Compound & Symmetry & System & Method & Result \\
\hline
orthorhombic Zn$_2$SiS$_4$ & C222$_1$ & - & r2SCAN & elastic shear modulus 21 GPa; Young's modulus 53 GPa \\
orthorhombic Ba$_3$H$_5$I & Cmcm & - & G0W0 from r2SCAN (with r2SCAN's spin-orbit coupling added) & computed lowest direct G₀W₀ quasiparticle gap including SOC 4.59 eV; computed G0W0+SOC direct–fundamental gap difference 0.20 eV \\
Zr5AgHg2 & P42/mcm & - & r2SCAN & magnetic moment per atom 0.00 μB per atom \\
tetragonal WPd$_2$ & I4/mmm & - & LDA & spin-fluctuation repulsion μ$_s$ 0.30 \\
Na2LuBiTe4 & R-3m & (0001) surface & r2SCAN+rVV10 & surface energy 0.47 J/m² \\
triclinic Cu$_3$Ta$_2$O$_8$ & P-1 & - & r2SCAN+U+rVV10 & enthalpy of formation -2.06 eV/atom \\
tetragonal Ba$_3$SnS$_5$ & P4/ncc & - & r2SCAN+rVV10 & enthalpy of formation -1.85 eV/atom \\
orthorhombic Pd$_6$Ge$_2$Bi & Pnma & (011)-oriented surface & r2SCAN & E$_{ad}$ (intact H$_2$, r2SCAN) -0.30 eV \\
triclinic Ni$_5$OF$_8$ & P-1 & (10-3)-oriented surface, slab: large & the study of adsorption in HSE06+D4 (starting from r2SCAN's structures) & CO adsorption energy (HSE06+D4) -0.97 eV \\
orthorhombic Mg$_8$(TeO$_4$)(SO$_4$)$_7$ & Cmm2 & - & PBEsol & crystallographic density D$_x$ 3.20 g/cm3; energy above the convex hull of competing phases 34 meV/atom \\
trigonal In$_{18}$RuMoReO$_{36}$ & P3 & - & HSE06 & computed E$_{gap}$ 2.69 eV \\
Ti2Ge3As & Cmcm & - & r2SCAN & magnetic moment per atom 0.00 μB per atom \\
tetragonal Pt$_4$Cu & I4/m & (101)-oriented surface & r2SCAN & workfunction 5.32 eV \\
orthorhombic Sr$_3$CuZn$_2$Si$_3$ & Cmcm & (302)-oriented surface & r2SCAN & surface energy 0.96 J/m² \\
trigonal Li$_{18}$CaMg$_2$Hf$_6$Zr$_6$N$_{24}$ & P-3m1 & - & r2SCAN & cell volume per atom 10.4 Å3/atom \\
tetragonal LiLaAlPN$_4$ & I-4 & - & HSE06 & cell volume per atom 11.6 Å3/atom \\
triclinic Te$_3$S$_2$O$_{15}$ & P-1 & (001)-oriented surface & r2SCAN+D4 & E$_{vac}$ − E$_{VBM}$ 9.72 eV \\
rhombohedral As$_2$S$_9$ & R32 & (0001)-oriented surface & r2SCAN & E$_{vac}$ − E$_{VBM}$ 6.26 eV \\
triclinic Ga(OH)$_2$Cl & P1 & - & r2SCAN & enthalpy of formation -1.40 eV/atom \\
hexagonal MgB$_2$ & - & (10-11)-oriented surface & r2SCAN & surface energy 1.89 J/m² \\
rhombohedral K$_2$Ba$_2$ZrTiTa$_2$O$_{12}$ & R-3m & - & a fit to the RPA's screening (on r2SCAN's bands) & reciprocal screening length 1.40 Å⁻¹ \\
monoclinic YCu$_3$O$_6$ & C2/m & (001)-oriented surface & r2SCAN+U+rVV10 & surface energy 0.59 J/m² \\
orthorhombic KGdSiO$_4$ & Pnma & - & r2SCAN & enthalpy of formation -3.13 eV/atom \\
hexagonal Sc$_2$BAs$_3$O$_{12}$ & P6$_3$/m & - & r2SCAN & bulk modulus B 56 GPa \\
tetragonal ordered LiSb$_{0.5}$As$_{0.5}$ & I-4 & - & r2SCAN & crystallographic density D$_x$ 3.90 g/cm3; energy above the convex hull of competing phases 113 meV/atom; crystal binding energy relative to isolated atoms 2.59 eV/atom \\
triclinic Al$_2$Ge$_2$O$_7$ & P-1 & (010)-oriented surface & r2SCAN & E$_{vac}$ − E$_{VBM}$ 7.74 eV \\
rhombohedral Ni$_3$IrSe$_8$ & R-3 & - & r2SCAN & largest atomic magnetic moment 1.04 Bohr magnetons; magnetic polarization J 0.00 T; spin polarization ratio at the Fermi energy (absolute value) 0.00 %; energy gain of the FM state over the most stable alternative spin configuration -100 meV per magnetic atom \\
orthorhombic TiO(NO$_3$)$_2$ & I2$_1$2$_1$2$_1$ & (110)-oriented surface & r2SCAN+U+rVV10 & surface energy 0.46 J/m² \\
hexagonal TiB$_3$O$_6$ & P6$_3$/m & - & r2SCAN & enthalpy of formation -2.68 eV/atom \\
orthorhombic TiCrCo$_2$Si$_2$ & Pmn2$_1$ & - & PBEsol & magnetic moment per atom 0.00 μB per atom \\
monoclinic Be$_{15}$PtSe$_{16}$ & C2/m & - & r2SCANh & enthalpy of formation -0.42 eV/atom \\
AgCuSiS3 & Cc & P on S's site & the study of a defect (r2SCAN, against HSE06's band edges, with one trapped carrier's self-interaction removed) & defect formation enthalpy at mid-gap E$_F$ under the growth conditions most favourable to the defect 0.20 eV \\